DFT results

r2SCAN gives rhombohedral La2Rh7 in R-3m a modulus of rigidity of 56 GPa and a Young's modulus (Y) of 151 GPa.
r2SCAN predicts that rhombohedral FeAlO3 in R3c has a modulus of rigidity of 119 GPa and a Young's modulus (Y) of 305 GPa.
r2SCAN gives Y3Fe4Al2 in P-1 a modulus of rigidity of 53 GPa and a Young's modulus (Y) of 132 GPa.
r2SCAN gives orthorhombic DyWB4 in Pbam a modulus of rigidity of 208 GPa and a Young's modulus (Y) of 481 GPa.
r2SCAN predicts that monoclinic rhenium dinitride in P21/c has a modulus of rigidity of 272 GPa and a Young's modulus (Y) of 667 GPa.
r2SCAN gives Y2O2Se in P-3m1 a modulus of rigidity of 68 GPa and a Young's modulus (Y) of 170 GPa.
r2SCAN gives orthorhombic Th3OsC3 in Cmcm a modulus of rigidity of 65 GPa and a Young's modulus (Y) of 169 GPa.
r2SCAN+U predicts that orthorhombic SrCu2O3 in Cmmm has a modulus of rigidity of 52 GPa and a Young's modulus (Y) of 134 GPa.
r2SCAN+rVV10 gives orthorhombic Ag2SnTeS2 in Cmc21 a modulus of rigidity of 11 GPa and a Young's modulus (Y) of 32 GPa.
r2SCAN gives monoclinic Ti4CN3 in C2/m a modulus of rigidity of 205 GPa and a Young's modulus (Y) of 498 GPa.
r2SCAN+rVV10 gives cubic silicon monoselenide in Fm-3m a modulus of rigidity of 57 GPa and a Young's modulus (Y) of 133 GPa.
r2SCAN predicts that hexagonal Zr2Mo3Co in P63/mmc has a modulus of rigidity of 51 GPa and a Young's modulus (Y) of 141 GPa.